Q: What does HSEsol give for a (010)-oriented slab of GeMn2Rh3 (approximately 13 Å thick, indexed in the ordered unit cell, with Cr on the outermost Mn sites)?
A: The density of states within about 0.2 eV of the Fermi level is 0.289 states/eV per atom, the spin polarisation near the Fermi level is 18.12 % and the largest spin moment on one atom is 4.183 μB.

Q: What does MACE-MPA-0 (machine-learned potential) give for SrCuO4 [P-1] (remark: doubtful: it relaxed to a cell whose proportions differ from the given one's by over 8%)?
A: The shear modulus (Hill average) is 20.65 GPa, the Young's modulus (Hill average) is 55.70 GPa, the Poisson's ratio (Hill average) is 0.349, the longitudinal speed of sound in a polycrystal is 4.589 km/s, the transverse speed of sound in a polycrystal is 2.211 km/s and the elastic Debye temperature is 306.3 K.

Q: What does r2SCAN give for a Ge substitutional on Sn in A15 triniobium tin [Pm-3n, No. 223] (substituted fraction x = 1/8)?
A: The lattice constant a is 5.285 Å, the mean distance from the doped site to its 12 nearest neighbours is 2.876 Å and the change in volume per atom is -1.060 %.

Q: What does HSE06 give for the (100) facet of GaLa5Se4 [I4/m, No. 87] (4.8-Å-thick slab)?
A: The density of states within about 0.2 eV of the Fermi level is 0.549 states/eV per atom.

Task: estimate the DSH result for Ce substituting for Nb in LiNbO2 [P63/mmc] (1 in 8) (remark: doubtful: the moment doesn't fit the electron count, so bands are partly filled on this k-mesh).
Answer: theoretical widest gap near the Fermi level 1.459 eV, theoretical gap between filled and empty levels 0.000 eV, net spin moment of the cell 0.778 μB and largest spin moment on one atom 0.165 μB

Task: estimate the PBEsol result for a neutral Sn vacancy (5-fold site) in La2Rh4GaSn3 [P-4m2] (30-atom cell, from the pure elements).
Answer: formation energy 2.51 eV

Task: estimate the LDA result for the (100) facet of F4Tl2Zn [I4/mmm, No. 139] (4.1-Å-thick slab).
Answer: electron affinity 2.75 eV

Task: estimate the r2SCAN result for CdCu2S3SeSi [Cm, No. 8].
Answer: lattice constant a 7.821 Å, lattice constant b 7.804 Å and lattice constant c 6.473 Å